First-principles data

| Formula | Space group | System | Method | Remark | Result |
|---|---|---|---|---|---|
| MoP2(010) slab | Cmc21 | - | RPA, on RPBE's structures | - | ΔE_ads of CO at the RPA level -0.95 eV |
| BaSr2Au8Sn3 | Pnnm | - | DFT (r2SCAN) | - | magnetization M 0.00 Bohr magnetons per atom |
| Lu3ScS6(01-12) slab | R3 | - | DFT (r2SCAN) | - | surface energy 0.65 J/m^2 |
| VSi17N24 | Pm | - | DFT (r2SCAN) | - | K0 247 GPa |
| IrN2 | P21/c | interstitial Cu | DFT (r2SCAN) | - | relaxation volume of one Cu interstitial 14.8 Å3; change in the cell's net magnetic moment due to a single copper interstitial 0.00 Bohr magnetons |
| CeAgCd | P63/mmc | - | DFT (r2SCAN) | the magnetic order is undecided | maximum on-site magnetic moment 1.13 Bohr magnetons; energy gain of the FM state over the most stable alternative spin configuration -3 meV per magnetic atom |
| MgGa2SnN4 | Pmn21 | - | hybrid DFT (HSE06) | - | theoretical minimum direct energy gap 2.60 eV; bandgap calculated with spin–orbit coupling (SOC) 2.60 eV |
| CuSe | Cmcm | - | DFT (PBEsol) | - | magnetization M 0.00 Bohr magnetons per atom |
| GeSi2S6 | C2/c | - | r²SCANh | - | formation energy -0.59 eV/atom |
| Bi2Se3(001) slab | C2/m | - | r²SCAN+rVV10 | - | surface energy 0.15 J/m^2 |
| Hf3GeO8 | I-42m | Fe at an interstitial site (Fe(i)) | the study of a defect (r²SCAN, against HSE06's band edges) | - | defect formation energy for a midgap Fermi level, minimized over the allowed atomic chemical potentials 3.55 eV; interstitial E_f at EF = Eg/2 (elemental chemical potential) 3.44 eV |
| Ta6NbW3 | P21/m | - | DFT (r2SCAN) | - | volume per atom 17.3 Å³ per atom |
| LaMo2SbO9 | C2/c | Ni substituting for Sb (Ni(Sb)) | r²SCAN, against HSE06's band edges | - | donor CTL below the CB minimum 3.85 eV; acceptor CTL w.r.t. VBM 1.46 eV; depth ΔE of the deepest defect level from the closer of Ec and Ev 1.46 eV |
| KGd(CO3)2 | C2/c | - | r²SCAN+rVV10 | - | volume per atom 13.1 Å³ per atom |
| Cs3ReN3 | P21/c | - | an optimally tuned hybrid (PBE-based, with a spin-orbit correction) | - | theoretical Eg,dir − Eg,fund (OT hybrid functional) 0.01 eV |
| CoCuSb2(10-10) slab | P-3m1 | - | BEEF-vdW, on RPBE's structures | - | adsorption energy ΔE_H calculated with the BEEF-vdW functional -0.14 eV; adsorption energy ΔE_O calculated with the BEEF-vdW functional 1.02 eV; E_ads(H) − E_ads(O) (BEEF-vdW) -1.16 eV |
| CuMn2O6 | P-31m | - | r²SCAN+U | - | ρ 5.26 g/cc; E_compound − E_competing phases 151 meV atom⁻¹; electronic density of states at the Fermi level N(EF) 0.41 per eV per atom |
| HfMnSb2 | P-3m1 | compare: elements | RPBE | - | RPBE band gap 0.00 eV |
| Zr2C | R-3m | - | DFT (r2SCAN) | - | rigidity modulus 64 GPa; Young's modulus 164 GPa |
| Ba2AgAl7 | P-4m2 | - | DFT (r2SCAN) | - | vF (rms) 5.57 10⁵ m/s; ωp,a 3.93 eV; plasma energy along the b direction 3.93 eV; c-axis plasma energy ħω_p 2.39 eV |
| Nb16S | P4/mmm | no spin | DFT (r2SCAN) | - | theoretical VBM–CBM gap 0.00 eV |
| C15 CaPt2 | Fd-3m | - | DFT (r2SCAN) | - | K0 148 GPa |
| Nb2Se | P4/nmm | (001) surface | r²SCAN+D4 | - | work function 4.02 eV |
| RuB26N27 | Cm | - | r²SCAN+rVV10 | - | volume per atom 8.9 Å³ per atom |